At the TASK level, an O vacancy near the interface of amorphous ZrO2 on amorphous Al2O3 (0.1 Å into the amorphous Al2O3 from interface 1) (remark: one site in one model; includes a wider rearrangement of the stack; a lower structure may be missing; the same calculation in HSE06 missed its lab check) shows a transition level above valence band of amorphous ZrO2 (+2/0) of 3.66 eV.
According to TASK, O-deficient site (V_O) with added H close to the a-ZrO₂/a-SiO₂ interface (d_int = 0.3 Å (in a-ZrO₂, from interface #1)) (remark: one site in one model; a metastable level in HSE06; the glass itself may hold the carrier; the passivant doesn't stay bonded at the defect; includes a wider rearrangement of the stack; the same calculation in HSE06 missed its lab check) has a transition level above valence band of amorphous ZrO2 (+3/+2) of 4.16 eV.